Simulation summary

PBE run on Mo4Se7S, 2D slab, under an in-plane biaxial strain of +2% (remark: doubtful) finished: conduction band minimum below the vacuum level = 3.9 eV